Computed values

r2SCAN on HSE06 geometries predicts that Mn on In's site in zinc-blende InP [F-43m] (charge -1, spin 5/2, about Td symmetry, nucleus: Mn with 4 P at 2.48 Å, part of the defect and with the most spin) (remark: not checked against measurements) has a ⁵⁵Mn quadrupole coupling constant C_Q of 0.00 MHz.
r2SCAN on HSE06 geometries gives In at the Ga position complexed with Mn at the Ga position in hexagonal GaN (charge +1, spin 3/2, about C1 symmetry, nucleus: Mn with 4 N at 1.86 to 1.93 Å, part of the defect and with the most spin) (remark: not checked against measurements) a ⁵⁵Mn quadrupole coupling constant C_Q of -54.9 MHz.